1. amorphous InGaZnO4 (cooled at 3 K/ps), Ga atom (bonded to 4 O; 3.26 Å from the defect) at interstitial H (charge +1; as a hydroxyl; nearest metals In at 2.3 Å, Zn at 2.4 Å, Zn at 2.4 Å, Ga at 2.7 Å and In at 2.8 Å): DFT (r2SCAN) (remark: not checked against measurements; a learned potential made the glass; includes a lasting rearrangement of the glass; without the cell's charged background, about 0.2 eV higher per unit of positive charge; with the core hole its sign may differ) Ga 1s BE shift (initial state only) vs. mean Ga BE of the defect-free film 0.03 eV, initial-state Ga 1s core-level binding energy shift relative to the same atom in the defect-free structure 0.06 eV
2. H2S adsorbed on Si(100)-(2×1), with one F on each dimer atom, coverage 0.85 per nm², intact: r2SCAN+rVV10 adsorbate charge state from Bader charge analysis (net charge, electron gain negative) 0.07 e, adsorption-induced vacuum level shift -0.34 eV
3. dissociative electron ionisation of an isolated RuI$_{2}$(CO)$_{3}$ molecule into RuI$_{2}$(CO)$_{2}$⁺, neutral CO and 2 outgoing electrons: B2GP-PLYP-D3(BJ)//ωB97X-D3(BJ) (remark: not checked against measurements) thermochemical onset at 0 K 9.67 eV
4. RuOF on Ru(0001) with 7.9 preadsorbed O atoms per nm², lateral cell area: 1.02 nm²: rev-vdW-DF2 shortest Ru_ads–Ru_surf distance 2.38 Å, nearest-neighbour O_ads–Ru_surf distance 1.97 Å, Ru–F bond distance in the adsorbate 1.85 Å, Ru–O bond distance in the adsorbate 1.80 Å
5. Y–O scission reaction between HCl and a water-solvated yttrium silicate cluster (Y(OH)$_{2}$(H$_{2}$O)-OSi(OH)$_{3}$), 3 additional explicit water molecules, 1 M preassociated etchant, incoming ligand binds to the metal first: r2SCAN-D4/SMD//B3LYP-D4 (remark: this method missed its lab check; includes the metal's uptake of water; the metal may hold too few waters; forms with a further bridge, which can be much lower, were left out) Gibbs free energy of the reactant complex relative to the separated reactants at 25 °C -99.8 kJ/mol, Gibbs free energy of the first transition state (Y-Cl bond formation) relative to the separated reactants at 25 °C -86.8 kJ/mol, G(intermediate) − G(separated reactants) at 25 °C (bond intact, new non-aqua ligand on the metal) -101.4 kJ/mol, Gibbs energy at 25 °C of the second transition state, where the yttrium–oxygen bond breaks, referenced to infinitely separated reactants -68.7 kJ/mol, Gibbs free energy of the product complex relative to the separated reactants at 25 °C -76.8 kJ/mol
6. reaction Ti(CH3CH(CH3)O)4(NH2)* → Ti(CH3CH(CH3)O)4* + NH2* on N/Ti-terminated TiN(100): rev-vdW-DF2 (remark: this method puts whole depositions too far uphill) reaction energy at infinite separation of the adsorbed species 0.42 eV
7. amorphous Zn2SiO4, reaction Si-O + HF → Si-F + H-O of one molecule with one Si-O bond, at one 1.63 Å bond picked as typical, with the attacked Si bonded to 4 O, and the leaving O to 1 Si and 2 Zn at angles of 122° and 129° to the bond: transition-state theory on r2SCAN+rVV10 (remark: not checked against measurements; a learned potential made the glass; other bonds change too; the molecule is no longer intact at the start; rough, as the saddle's unstable mode wasn't resolved; a higher saddle may lie on the way; no tunnelling or back reaction) lg A at 25 °C (prefactor A in s⁻¹, incl. ZPVE contribution) 12.7, lg A at 400 °C (prefactor A in s⁻¹, incl. ZPVE contribution) 12.7, lg A at 900 °C (prefactor A in s⁻¹, incl. ZPVE contribution) 12.8
8. wet-etch step in which H$_{3}$PO$_{4}$ in water breaks the Si-O bond of SiF$_{3}$-OGe(OH)$_{3}$ (cluster model of the oxide formed on SiGe), explicit solvation by 3 further H2O, 1 mol dm⁻³ etchant, by an associative mechanism: ωB97M-V/SMD//B3LYP-D4 (remark: this method missed its lab check) free energy of activation ΔG$_{act}$ (25 °C, max. rise from reactants or any prior minimum) 36.8 kJ/mol, lg(k/s⁻¹) per bond from Eyring theory at 25 °C and c(etchant) = 1 mol/L 6.4, log10 of the dilute-limit bimolecular TST rate constant per bond in M⁻¹ s⁻¹ at 25 °C 6.4
9. the gas-phase dissociative electron attachment e⁻ + GaCl2(NSi2H6) → GaCl(NSi2H6) + Cl⁻: r2SCAN-D4//ωB97X-D3(BJ) (remark: not checked against measurements) thermochemical onset at 0 K 0.64 eV
10. OsCp2 adsorbed on α-cristobalite SiO2(101) with 4.9 single silanols per nm², coverage 0.61 per nm², intact: rev-vdW-DF2//r2SCAN+rVV10 (remark: the same calculation in r2SCAN+rVV10 missed its lab check) adsorption energy (negative if bound) -0.72 eV
11. N-covered Ge(100) at 3.1 N atoms/nm², starting from the clean p(2×2) buckled-dimer surface, A = 1.28 nm² per surface cell: r2SCAN+rVV10 (remark: a rebuilt layer, which a real surface needn't reach; this method missed its lab check on level shifts) highest occupied state of the slab's upper half relative to the vacuum level -4.89 eV, E$_{CBM}$ − E$_{vac}$ for the slab's top half -4.30 eV
12. fluorinated monoclinic HfO2(001), with 7.6 bridging F per nm², surface Hf atom (bonded to 4 O and 2 F, and to Cl of the adsorbate; 1.1 Å below the adsorbate-free surface's top heavy atom) beside intact adsorbed HfCl4, coverage 0.95 per nm²: PBEsol ΔSCF on r2SCAN+rVV10 geometries (remark: its lab check passed, but had no case like this; one of several forms of this termination; the surface is metastable, as it has a lower form; less sure for a transition metal in a compound) Hf 4f7/2 binding energy shift relative to the substrate peak 0.42 eV
13. amorphous phase of In-Ga-Zn-O with 3:1:2 cation stoichiometry, O atom (bonded to 2 In and 1 Zn; to 3 In and 1 Zn without the defect; 2.74 Å from the defect) at interstitial H (charge +1; as a hydroxyl; nearest metals Zn at 2.5 Å, Ga at 2.5 Å, In at 2.6 Å, In at 2.8 Å and In at 2.9 Å): DFT (r2SCAN) (remark: not checked against measurements; a learned potential made the glass; without the cell's charged background, about 0.2 eV higher per unit of positive charge; with the core hole its sign may differ) O 1s BE shift (initial state only) vs. mean O BE of the defect-free film -0.03 eV, initial-state O 1s core-level binding energy shift relative to the same atom in the defect-free structure 0.28 eV
14. anatase TiO$_{2}$(001) hydroxylated to 4.7 terminal OH groups/nm², C atom (in C4H12N, which has no bond to the surface; bonded to 2 H and 2 C; one of 2 alike) of reacted BuNH2 (turned into C4H12N (with H from the slab, with no bond to the surface)), θ = 0.78 nm⁻²: r2SCAN on r2SCAN+rVV10 geometries (remark: the real surface's full reconstruction is left out; other products may be lower) Q$_{Bader}$ of C (ground state) 0.10 e, q$_{Bader}$(C) with the core hole (hole charge included) -1.04 e, Bader electrons gained by the adsorbate upon core-hole creation (overestimates the charge transfer) 0.06, initial-state C 1s CLS range over like atoms (max − min) 0.24 eV
15. surface reaction BH$_{3}$(ads) + F(ads) → BH$_{2}$(ads) + HF(ads) on Mo(110) bearing 10.7 preadsorbed F per nm², lateral cell area: 1.12 nm²: RPBE//rev-vdW-DF2 (remark: not checked against measurements; the layer rearranges into a higher form than its reference, and a lower one may exist; an adsorbed state may be short-lived; the layer has a lower arrangement that the search missed) reaction energy at infinite separation of the adsorbed species 0.83 eV
16. the gas-phase dissociation ZnHEt → ZnEt + H: r2SCAN-D4//ωB97X-D3(BJ) (remark: not checked against measurements) bond dissociation energy (BDE) at 0 K 3.22 eV
17. W(110) (clean surface), reaction Ru(EtCp)2 → C14H17Ru* + H* (by C-H scission; Ru(EtCp)2 = bis(ethylcyclopentadienyl)ruthenium) at a full inhibitor layer of 3-hexyne (bound by hexyne → C6H9* + ½ H2; 3.4 per nm²), less one molecule per cell,, A = 1.48 nm², P = 10 Pa: transition-state theory on r2SCAN+rVV10 (remark: not checked against measurements; assumes that the H is carried off; with estimated vibrations) base-10 logarithm of the per-site net rate in s⁻¹ at 150 °C, assuming no competing reactions -0.7, base-10 logarithm of the per-site net rate in s⁻¹ at 250 °C, assuming no competing reactions -0.9, base-10 logarithm of the per-site net rate in s⁻¹ at 350 °C, assuming no competing reactions -1.0
18. gas-phase EI fragmentation pathway AsOF + e⁻ → AsF + O⁺ + 2e⁻: r2SCAN-D4//ωB97X-D3(BJ) (remark: not checked against measurements) thermochemical onset at 0 K 19.22 eV
19. gas-phase ion-pair formation e⁻ + AlCp → Al⁺ + Cp⁻ + e⁻: PBE0-D3(BJ)//ωB97X-D3(BJ) (remark: not checked against measurements) thermochemical onset at 0 K 8.33 eV
20. SiClOC(CH3)(CHC(CH3)(O)) adsorbed on Si-terminated PtSi(011) (axes b < a < c): rev-vdW-DF2 O–Si bond distance in the adsorbate 1.66 Å, Si–Cl bond distance in the adsorbate 2.06 Å
21. the reaction RhH(PF3)2* → RhH(PF3)* + PF3* on Si-terminated MnP-type RhSi(011) (axes b < a < c): r2SCAN+rVV10//rev-vdW-DF2 (remark: the same calculation in rev-vdW-DF2 missed its lab check) transition-state energy relative to the adsorbed reactant 1.49 eV
22. vapor-phase conversion of PtF$_{6}$ and SiH$_{3}$ into PtF$_{5}$ and SiH$_{3}$F by an abstraction mechanism: PBE0-D3(BJ)//ωB97X-D3(BJ) (remark: the same calculation in ωB97M-V missed its lab check on transition metals' reaction enthalpies; strong spin-orbit coupling is left out) enthalpy change of the reaction at 298 K -404.6 kJ/mol
23. O vacancy near the interface of SiO$_{2}$ on Si$_{3}$N$_{4}$, 5.2 Å from interface 2 in a-SiO$_{2}$, coordinated by 2 Si: TASK (remark: one site in one model; not converged with the cell's size; the same calculation in HSE06 missed its lab check) effective correlation energy U_eff at charge state +1 -1.51 eV
24. gas-phase dissociative electron capture by ZnCl(O$_{2}$CH) producing the rearrangement ion [Zn(O$_{2}$CH)]⁻ and a free Cl atom: ωB97M-V//ωB97X-D3(BJ) (remark: not checked against measurements) thermochemical onset at 0 K 2.45 eV